Calculated properties

amorphous SiO2 with 4.1 OH per nm², bis(ethylcyclopentadienyl)ruthenium adsorbed on a full inhibitor layer of trimethoxy(propyl)silane (bound by Si(nPr)(OMe)3 + H* → SiC5H13O2* + CH4O; 2.8 per nm²), 1.45 nm² cell / r2SCAN+rVV10 (remark: not checked against measurements; one patch of a glass that a learned potential made; the slab has a lower form) / E_ads of the molecule (negative = bound): -0.66 eV